Calculated properties

A surface Co atom (bonded to 9 Co, and to Cl and Zr of the adsorbate; 0.1 Å above the adsorbate-free surface's top heavy atom; one of 2 alike) beside intact adsorbed ZrCl4 on pristine cobalt (0001) substrate (coverage 1.19 per nm²) was studied in r2SCAN on r2SCAN+rVV10 geometries, where its ground-state q_Bader(Co) equals 0.11 e, its final-state partial charge on Co from Bader analysis, including the charge of the core hole equals 0.00 e, its Co local magnetic moment (spin part, ground state) equals 1.85 Bohr magnetons and its Co atomic spin moment (core-hole state) equals 0.52 Bohr magnetons.

Within PBEsol on r2SCAN geometries, a single Ir interstitial in amorphous sp² BN (Fermi level at mid-gap) (remark: not checked against measurements; the glass is a bond-switching model; no lower charge was tried) is found to have an energetically favoured charge state of -1 e.

Within HSE06 on r2SCAN geometries, a Ga atom (bonded to 4 O at 1.82 to 1.89 Å) (the highest in coupling of 4 such) in amorphous In-Ga oxide (In:Ga = 1:5) (defect-free, quenched sample 4) (remark: such values missed their lab check; a learned potential made the glass) is found to have a ⁷¹Ga quadrupole coupling constant (C_Q) of 17.5 MHz.

an added helium atom in amorphous Ru50Ta50 (mean over cells, without zero-point energy) was studied in RPBE on rescaled r2SCAN geometries (remark: not checked against measurements; for H in metallic glasses such barriers are mostly above the measured ones; a learned potential made the glass), where its activation energy for permeation per atom, referenced to gaseous He equals 4.18 eV.

Within DFT (r2SCAN), one extra Na atom in hexagonal NbSi2 (niobium disilicide) (P6222, #180) (having taken the site of one Si, which it pushed off) is found to have an atomic magnetic moment of sodium of 0 Bohr magnetons, a relaxation volume ΔV_rel of 23.9 Å^3, a minimum Na-Si distance of 2.33 angstrom and a minimum Na-Nb distance of 2.53 angstrom.

gaseous HfCl3(NMe2) (name: trichloro(dimethylamido)hafnium) was studied in G0W0@ωB97X-D3(BJ)//ωB97X-D3(BJ) (remark: not checked against measurements), where its EB of occupied level 1 (numbered from the HOMO, degenerate levels grouped) equals 9.5 eV, its EB of occupied level 2 (numbered from the HOMO, degenerate levels grouped) equals 11.6 eV, its EB of occupied level 3 (numbered from the HOMO, degenerate levels grouped) equals 11.8 eV, its EB of occupied level 4 (numbered from the HOMO, degenerate levels grouped) equals 11.9 eV, its EB of occupied level 5 (numbered from the HOMO, degenerate levels grouped) equals 12.1 eV and its EB of occupied level 6 (numbered from the HOMO, degenerate levels grouped) equals 12.5 eV.

Within r2SCAN+rVV10//rev-vdW-DF2, *SiH(CH3)3 → *Si(CH3)3 + *H on CH3*-precovered Ir(111), 7.8 CH3* nm⁻² (1.03 nm² cell) (remark: the same calculation in rev-vdW-DF2 missed its lab check on clean surfaces' barriers; the barrier may be too high, as the path starts above the reactants' lowest state; the layer rearranges into a higher form than its reference, and a lower one may exist) is found to have an activation energy from the adsorbed reactant of 1.20 eV and a transition-state energy relative to the gas-phase reactant of 0.86 eV.

Ga-site As at a perfect (undissociated) screw dislocation in cubic GaP (gallium phosphide) (F-43m, #216) (Burgers vector 1/2⟨110⟩, line along ⟨110⟩, core structure: glide set, reconstructed with a double period, one defect per 15.4 Å of line) was studied in dielectric-dependent r2SCAN hybrid on r2SCAN geometries (remark: the same calculation in r2SCAN missed its lab check in Si), where its defect–dislocation interaction energy at EF = Eg/2 above the VBM, attraction counted as positive, charge 0 at the core and +1 in bulk equals 1.53 eV.

A Ga atom (bonded to 4 O at 1.81 to 1.89 Å) in amorphous Ga-Zn oxide (Ga:Zn = 2:1) (defect-free, quenched sample 7) was studied in DFT (r2SCAN) (remark: such values missed their lab check; a learned potential made the glass), where its ⁷¹Ga quadrupole coupling constant (C_Q) equals 23.0 MHz and its ηQ equals 0.79.

Within r2SCAN on HSE06 geometries, Au_{Si} in 3C-silicon carbide (3C polytype, charge -1, spin 1, about C3v symmetry, nucleus: Si with 4 C at 1.85 to 1.90 Å, 3.09 Å from the atom with the most spin, mean of 6 alike) (remark: the ground state is unsure) is found to have a net unpaired spin inside the atomic Voronoi polyhedron of 0.016 electrons.

Within PBEsol ΔSCF on r2SCAN+rVV10 geometries, a C atom (bonded to 2 H, C and Zn; C-C 1.53 Å, C-Zn 1.96 Å) of intact adsorbed ZnEt2 on fluorinated monoclinic HfO2(-111) surface (18.3 F/nm²) (coverage 0.76 per nm²) (remark: not checked against measurements; the surface is metastable, as it has a lower form; a bond of the surface opens) is found to have a C 1s BE shift from C bonded to 2 H, C and Zn in gaseous ZnEt2 of 0.10 eV.

Within LC-ωPBE-D3(BJ)/SMD//B3LYP-D4 with no outer waters, the aqueous equilibrium [Au(H2O)2]⁺ + C10H12N2O8⁴⁻ ⇌ [Au(C10H13N2O8)(OH)]³⁻ + H2O (ligand, in any protonation state: ethylenediaminetetraacetate) (remark: the same calculation in ωB97M-V/SMD missed its lab check; the method's mean absolute error on like measurements is 10.4 log units) is found to have a log K for binding at 25 °C of 21.2.

Within harmonic transition-state theory on r2SCAN+rVV10//rev-vdW-DF2, SiCl2(CH3)2(a) → SiCl2CH3(a) + CH3(a) on the nickel (111) surface (remark: the same calculation in rev-vdW-DF2 missed its lab check on barriers; only an estimate, as no saddle converged; further bonds break past the saddle) is found to have a log10 of the forward rate constant in s⁻¹ at 200 °C of 9.5, a log10 of the forward rate constant in s⁻¹ at 300 °C of 9.9, a log10 of the forward rate constant in s⁻¹ at 400 °C of 10.1, a log10 of the reverse rate constant in s⁻¹ at 300 °C, per site at unit coverages of 2.3 and a log10 of the fraction of gas-phase collisions with the surface that lead to reaction at 300 °C of -0.9.

a near-interfacial N atom occupying one C site in a stack of SiO2 on the polar planes of 4H-SiC (3.9 Å into the 4H-SiC from interface 1, the Si face, (0001), of 4H-SiC against SiO2) was studied in TASK (remark: one site in one model; a metastable level in HSE06; the same calculation in HSE06 missed its lab check), where its position of the 0/-1 charge transition level relative to the valence-band maximum of 4H-SiC equals 2.61 eV.

Within HSE06 (partly with r2SCAN force constants) + T-matrix, As_{O} in cubic MgO (magnesium oxide) (Fm-3m, #225) (charge +1, 2 unpaired electrons) (remark: not checked against measurements; the defect's scattering is probably a little low; a charged defect's resonance can depend on the cell's size; leaves out scattering by the defect's spin or reorientation) is found to have a lowest resonance frequency in phonon scattering from the phase shifts, including broad resonances of 3.7 THz.

Zn_{Ga}-In_{Ga} in beta-gallium oxide (charge 0, spin 1/2, on the Ga site with 4 O at a mean 1.84 Å and the Ga site with 6 O at a mean 2.00 Å, about Cs symmetry, nucleus: Ga with 6 O at 1.92 to 2.08 Å, 2.05 Å from the atom with the most spin, mean of 2 alike) was studied in PBEsol on HSE06 geometries, where its ⁶⁹Ga quadrupole coupling constant equals 11.2 MHz and its net unpaired spin inside the atomic Voronoi polyhedron equals -0.005 electrons.

An ordered monolayer of the phosphonic acid C8H19O3P (R-PO(OH)2 → RPO3H* + ½ H2, R = octyl) on adsorbate-free RuAl(110) (3.19 molecules per nm², 2 per cell) was studied in rev-vdW-DF2 (remark: r2SCAN+rVV10's magnetism here may be an artefact), where its number of gauche torsions along the tails, Ng equals 0 per cell, its avg. no. of bonds to substrate equals 2 per molecule, its avg. bond length, adsorbate O to substrate Al equals 1.89 angstrom and its avg. bond length, adsorbate O to substrate Ru equals 2.23 angstrom.

Within HSE06 (relaxed in HSE06), an O vacancy in amorphous In-Hf-Zn oxide (In:Hf:Zn = 3:1:2) (remark: a learned potential made the glass; not checked against measurements; the RPA puts such levels lower in energy; some of its traps are shallow in r2SCAN, and may ionise in a larger cell; leaves out sites that trap nothing; at some sites another trap is over 1 eV lower) is found to have a std. dev. of the charge-state transition level ε(+2/0) over sites of 0.51 eV and a σ of the (+2/0) transition level over sites, same site for both charge states of 0.38 eV.

A surface O atom (bonded to 2 H and Ti; donating 2 H bonds to Cl; 0.4 Å above the adsorbate-free surface's top heavy atom) beside intact adsorbed TiCl4 on surface-hydroxylated anatase TiO2(001) (4.7 OH_t/nm²) (coverage 0.78 per nm²) was studied in r2SCAN ΔSCF on r2SCAN+rVV10 geometries (remark: its lab check passed, but had no case like this; the real surface's full reconstruction is left out; a bond of the surface opens), where its O 1s binding energy (referenced to the vacuum level of the adsorbate-free surface, calibrated to one measured line) equals 539.85 eV, its O 1s binding energy shift relative to the substrate peak equals 4.19 eV, its initial-state O 1s chemical shift referenced to the substrate signal equals 1.61 eV and its O 1s final-state shift vs. the substrate line equals 2.58 eV.

Within hybrid DFT (HSE06), interstitial H in ZrSiO4 (I41/amd) (charge 0, spin 1/2, about C1 symmetry, nucleus: O with 1 Si at 1.64 Å and 2 Zr at 2.19 to 2.31 Å, 4.02 Å from the atom with the most spin) (remark: this charge is never the stable one) is found to have an oxygen-17 hyperfine interaction tensor eigenvalue closest to zero of -2.73 MHz, an intermediate-magnitude principal value of the ¹⁷O hyperfine tensor of -2.78 MHz, a largest-magnitude principal value of the ¹⁷O hyperfine tensor of -3.54 MHz and a core spin-polarisation contribution to A_iso(¹⁷O) of 0.00 MHz.

AlN with dual cation substitution by Ca (16.7%) and Zr (16.7%) in the layered-hexagonal (h-BN-type) phase, layers held planar (clamped to the wurtzite phase's (0001) plane at 0% biaxial strain, one quasi-random Al32Ca8Zr8N48 cell) was studied in DFT (PBEsol) (remark: the same calculation in HSE06 missed its lab check), where its calculated energy gap (counting any defect levels) equals 0.9 eV.

Within DFT (r2SCAN), an In atom (bonded to 6 O at 2.10 to 2.38 Å) in amorphous In-Ga-Zn oxide (In:Ga:Zn = 1:3:2) (defect-free, quenched sample 8) (remark: such values missed their lab check, which had only other elements; a learned potential made the glass) is found to have a C_Q(¹¹⁵In) of -148 MHz and a ηQ of 0.25.

the gas-phase dissociative electron attachment e⁻ + Se(NH2)(NEt2) → Se(NEt2)⁻ + NH2 was studied in PBE0-D3(BJ)//ωB97X-D3(BJ) (remark: not checked against measurements), where its thermochemical reaction threshold ΔE(0 K) equals 0.74 eV.

the 8-formula-unit CaTiO3 perovskite supercell with 1 Bi substituted for Ca and 1 Sc for Ti (one quasi-random cell, stress-free, space group P1, pseudocubic axes a ≤ b ≤ c) was studied in DFT (PBEsol) (remark: the same calculation in PBEsol on the r2SCAN+rVV10 structure missed its lab check), where its electronic dielectric constant along a equals 6.08, its ion-clamped dielectric constant along b equals 6.05 and its electronic (ion-clamped) permittivity along c equals 6.08.

an extra W atom in hydrogenated amorphous silicon carbonitride (SiCN:H) with 39% H (mean over cells' lowest sites) was studied in r2SCAN+rVV10 on r2SCAN geometries (remark: not checked against measurements; the glass is a bond-switching model), where its trap level Et − Ev (+/2+) equals 0.55 eV and its trap level Et − Ev (0/+) equals 0.92 eV.

Within optB86b-vdW on r2SCAN geometries, In_{Ta} in hexagonal TaN (tantalum nitride) (P-6m2, #187) (rich limits set by the pure elements or spontaneous vacancies, ignoring other compounds) (remark: not checked against measurements) is found to have a heat of solution of bulk indium at the Ta-rich limit of 5.23 eV and a heat of solution of bulk indium at the N-rich limit of 2.56 eV.

Within RPBE on rescaled r2SCAN geometries, a self-supporting film (orientation (010), thickness 0.8 nm) of orthorhombic Ru2Si (Pnma, #62) (4 atomic layers, 300 K, current along [100]) (remark: not checked against measurements) is found to have a width-normalized ballistic conductance of 3.33 G₀/nm, an area-specific ballistic conductance G_bal/A of 0.318 ×10¹⁵ S/m², an area-normalized ballistic conductance relative to bulk of 0.637 and a bulk-normalized conductivity (CRTA, same τ as bulk) of 0.455.

Within r2SCAN+rVV10, rock salt-type AlN:Li,P (4.17% Li, 4.17% P, relative to all cations) (stress-free, one quasi-random Al44Li2P2N48 cell) is found to have a cell volume divided by the number of cation sites of 16.38 Å^3.

Within DD-PBE0 on r2SCAN geometries, an extra Ta atom in amorphous Al2O3 (charge +2, Fermi level at mid-gap, mean over cells' lowest sites) (remark: not checked against measurements; a learned potential made the glass) is found to have a dissolution energy with respect to a free Ta atom of -6.65 eV.

Within harmonic transition-state theory on optB88-vdW//rev-vdW-DF2, the step with initial state CF* and final state C* + F* on Rh (100) (remark: the same calculation in rev-vdW-DF2 missed its lab check on barriers) is found to have a log10 of the forward rate constant in s⁻¹ at 200 °C of 3.4, a log10 of the forward rate constant in s⁻¹ at 300 °C of 5.2, a log10 of the forward rate constant in s⁻¹ at 400 °C of 6.4 and a log10 of the reverse rate constant in s⁻¹ at 300 °C, per site at unit coverages of 1.0.

Within DFT (PBEsol), Bi_4 cluster on the clean InP(110) surface (unreacted with the surface) (remark: the same calculation in r2SCAN+rVV10 missed its lab check) is found to have an E_upright/heaped − E_flat of 0.43 eV.

Be on Al's site in Al8SbAs7 (F-43m) (an ordered alloy, on the 16e site with 3 As + 1 Sb neighbours at a mean 2.49 Å, in the growth that favours it most, with chemical potentials relative to the elements of 0 eV for Be and -0.53 eV for Al) was studied in r2SCAN with HSE06 band edges + a hydrogenic model with r2SCAN's band mass (remark: not checked against measurements), where its formation energy E_f of the defect with charge 0 for a Fermi level at the top of the valence band equals 1.11 eV.